DFT results

non-defective Si–O linkage near the a-SiO2/a-InGaZnO4 heterointerface (model 2), 0.8 Å into the amorphous SiO2 from interface 2, total charge 0, reaction: Si-O + H2O → Si-OH + H-O by r2SCAN+rVV10 (remark: one path at one site in one model; an end point may not be fully relaxed; the path dips below its end; not checked against measurements) -> reaction energy (final less initial state) 0.93 eV
amorphous Ga-Zn-O with Ga:Zn = 1:5, O atom (bonded to 1 Ga and 3 Zn at 1.91 to 2.08 Å), no defects, quench #1 by LAK on r2SCAN geometries (remark: such values missed their lab check; a learned potential made the glass) -> quadrupole coupling C_Q of ¹⁷O 1.95 MHz
low-density a-InGaZnO4 (ρ = 4.75 g/cm³), O atom (neighbours Ga at 1.89 Å (which has 4 O), Ga at 1.91 Å (4 O), Zn at 1.95 Å (4 O); 2.12 Å from the defect) at an O vacancy (charge +2; the missing O was bonded to 2 In and 1 Ga; nearest metals Ga at 2.0 Å, In at 2.4 Å, Zn at 2.8 Å, Ga at 2.8 Å and In at 2.8 Å) by r2SCAN ΔSCF (remark: not checked against measurements; a learned potential made the glass; includes a lasting rearrangement of the glass; without the cell's charged background, about 0.2 eV higher per unit of positive charge) -> core-level O 1s binding-energy shift (relative to its element's mean in the defect-free film) 0.52 eV
Si vacancy near the SiO2/Si0.75Ge0.25(110) interface (Si0.75Ge0.25 strained to Si), d_int = 4.5 Å in Si0.75Ge0.25 (interface #2), 1NN shell: 1 Ge, 3 Si by HSE06 hybrid DFT (remark: one site in one model; a broken-symmetry spin state) -> net spin moment (charge state 0) 0.00 μB, shortest distance across the vacancy, Si-Ge (charge state 0) 2.75 Å, largest Hirshfeld spin of one atom, on Si (charge state 0) -0.53 μB
rutile SnO2 (space group No. 136), Au_Sn by r2SCAN meta-GGA -> Bader charge of the Au atom (defect charge +1) 1.80 e
amorphous Si3N4 with 4.3 NH2 and 4.3 NH per 100 Å² of surface, reaction N-H* + MoO2Br2 → N-MoOBr2(OH)*, 1.16 nm² periodic slab model by rev-vdW-DF2//r2SCAN+rVV10 (remark: r2SCAN+rVV10 missed its lab check on barriers; a lower path may exist; its edge-sharing tetrahedra may be unusually reactive; one patch of a glass that a learned potential made; the slab has a lower form) -> activation barrier (from the adsorbed state) 0.87 eV, transition-state energy (relative to the separated reactants) -0.48 eV
Pca2₁ ZrO2 with Sc on 3.12% and Nb on 3.12% of the cation sites, stress-free cell, one SQS of composition Zr30ScNbO64, uniform +P to -P reversal, polar ↔ spacer layers by HSE06 on r2SCAN+rVV10 geometries (remark: not checked against measurements; may be too low, as this method's own top may lie elsewhere; another path to the same state is lower) -> switching barrier 44.1 meV per formula unit
isolated Li⁰–Y⁰ atom pair, lowest electronic state found, relative to the separated-atom limit by scalar-relativistic PBE0 (remark: not checked against measurements) -> interaction energy (0.1 Å apart) 8117.0 eV, interaction energy (0.125 Å apart) 5620.2 eV, interaction energy (0.15 Å apart) 4067.2 eV, interaction energy (0.2 Å apart) 2352.3 eV, interaction energy (0.25 Å apart) 1512.7 eV, interaction energy (0.3 Å apart) 1047.5 eV
periodic (001) heterostructure of alternating B1-phase SrO and BaO layers, alternating 1 and 1 cation planes, zero stress by DFT (PBEsol) (remark: not checked against measurements) -> energy relative to 0.5 rock-salt SrO + 0.5 rock-salt BaO 90.6 meV per formula unit
magnesium- and hafnium-codoped wurtzite Al0.67Sc0.33N, with 4.17% and 4.17% of cation sites occupied, respectively, fully relaxed, single Al28Sc16Hf2Mg2N48 SQS by r2SCAN+rVV10 -> volume per cation site 23.52 Å³, c/a ratio 1.514, mean internal parameter u 0.3983
AlH(CH3)I(a) → Al(CH3)I(a) + H(a) on the Al-terminated (110) face of Al3Ta by r2SCAN+rVV10//rev-vdW-DF2 (remark: the same calculation in rev-vdW-DF2 missed its lab check; the top lies below the separated reactants or products) -> activation barrier from the adsorbed reactant 0.48 eV, energy of the transition state relative to the gas-phase reactant -1.84 eV
amorphous In-Ga-Zn oxide (In:Ga:Zn = 1:3:2), O atom (neighbours Ga at 1.81 Å (which has 4 O), In at 2.11 Å (5 O), In at 2.34 Å (5 O); 2.06 Å from the defect) at an O vacancy (charge +2; the missing O was bonded to 1 In, 1 Ga and 1 Zn; nearest metals Zn at 1.7 Å, Ga at 2.0 Å, In at 2.3 Å, Ga at 2.6 Å and Ga at 2.8 Å) by r2SCAN with half a core hole (remark: such values missed their lab check; a learned potential made the glass) -> shift of the onset of the O K-edge absorption (relative to the same atom without the defect) 0.01 eV, shift of the centroid of the O K-edge absorption (relative to the same atom without the defect) -0.23 eV
Cl/Ir(111) (single adatom) by r2SCAN+rVV10 -> distance to the nearest Ir atom (at the easiest hop's saddle) 2.47 Å, height above the clean surface's outermost atom (at the easiest hop's saddle) 2.01 Å, Bader charge (at the easiest hop's saddle) -0.37 e, magnitude of its Hirshfeld spin moment (at the easiest hop's saddle) 0.00 μB
NiSi (space group No. 62), freestanding 2.34 nm thick membrane with (010) surface orientation, made, 14 atomic layers thick, [001] transport direction, T = 300 K by RPBE on rescaled r2SCAN geometries (remark: not checked against measurements) -> ballistic conductance per width (Fermi level shifted by -0.2 eV) 11.7 G₀/nm, ballistic conductance per width (Fermi level shifted by -0.1 eV) 12.3 G₀/nm, ballistic conductance per width (Fermi level shifted by +0.1 eV) 12.0 G₀/nm, ballistic conductance per width (Fermi level shifted by +0.2 eV) 13.6 G₀/nm
amorphous In-Ga-Zn oxide (In:Ga:Zn = 5:1:3), In atom (with a share of the trapped electrons; neighbours O at 2.17, 2.23, 2.24 and 2.25 Å; nearest metal Zn at 2.64 Å; 3.34 Å from the defect) at interstitial H (charge -1; as a hydroxyl; nearest metals Zn at 2.4 Å, Zn at 2.5 Å, In at 2.5 Å, In at 2.9 Å and In at 3.3 Å) by r2SCAN meta-GGA (remark: not checked against measurements; a learned potential made the glass; it may ionize in a larger cell; metals trap two of the electrons, and in HSE06 such forms are almost never as stable as charge +1; includes a lasting rearrangement of the glass; without the cell's charged background, about 0.2 eV higher per unit of positive charge; with the core hole its sign may differ) -> initial-state In 1s binding-energy shift (relative to its element's mean in the defect-free film) 0.22 eV, initial-state In 1s binding-energy shift (relative to the same atom without the defect) 0.01 eV
amorphous multicomponent oxide with In, Ga and Zn cations in a mole ratio of 2:1:1, O atom (bonded to 2 In, 1 Ga and 1 Zn; to 1 In, 1 Ga and 1 Zn without the defect; 2.58 Å from the defect) at an O vacancy holding one H (charge -1; as H on metal; the missing O was bonded to 1 In and 2 Ga; nearest metals Ga at 1.9 Å, In at 2.0 Å, Ga at 2.7 Å, Zn at 3.1 Å and Zn at 3.3 Å) by HSE06 on r2SCAN geometries (remark: such values missed their lab check; a learned potential made the glass; it may ionize in a larger cell; metals trap two of the electrons, and in HSE06 such forms are almost never as stable as charge +1) -> quadrupole coupling C_Q of ¹⁷O 2.51 MHz